Within r²SCAN+rVV10, a single Hf adatom on Mg(0001) (remark: the adatom is partly embedded, or the surface buckles under it) is found to have a minimum adatom–Mg distance in the ground-state adsorption geometry of 2.66 Å, an adatom height at the lowest-energy site, relative to the outermost atom of the clean surface of 1.75 Å and a size of the adatom's Hirshfeld spin moment at its lowest-energy binding site of 1.69 μB.